Computed values

Calculations on CsK$_2$HgF$_6$ (space group P2$_1$/c, #14) with r2SCAN shifted to the HSE06 gap yield a static refractive index n(0) of 1.60, an optical dielectric constant of 2.54, an index of refraction n for 589 nm light of 1.69, a Δn(λ → ∞) of 0.100, a birefringence (λ = 589 nm) of 0.146 and a photon energy at which the direct absorption coefficient reaches 1 μm⁻¹ of 1.66 eV.